Computed values

formula & symmetry & case & method & remark & transition level above valence band (0/-1) [eV] & transition level below conduction band (0/-1) [eV] & expt. \\
\hline
zinc-blende CdTe & F-43m & Bi on Te's site & r2SCAN+rVV10 with HSE06 band edges + a polaron self-interaction correction & spin-orbit coupling matters here, and is left out; may be too deep; a charge may not be stable; this method missed its lab check & 0.70 & 0.87 & CdTe (F-43m): defect level above the valence band 0.3 eV (single crystal, for Bi, acceptor, presumed Bi on Te site), defect level above the valence band 0.3 eV (single crystal, for Bi, acceptor, presumed Te site) \\